Computed values

adsorbate-free Ir (111) facet, surface Ir atom (bonded to H and 9 Ir, and to Al of the adsorbate; 0.1 Å above the adsorbate-free surface's top heavy atom) beside the adsorbed product of the step AlHMe2 → AlMe2* + H*, coverage 0.98 per nm² by RPBE ΔSCF on r²SCAN+rVV10 geometries (remark: its lab check passed, but had no case like this; the product may have lower forms) => Ir 4f7/2 binding energy (referenced to the Fermi level, calibrated to one measured line) 60.36 eV, Ir 4f7/2 core-level shift with respect to the substrate line -0.45 eV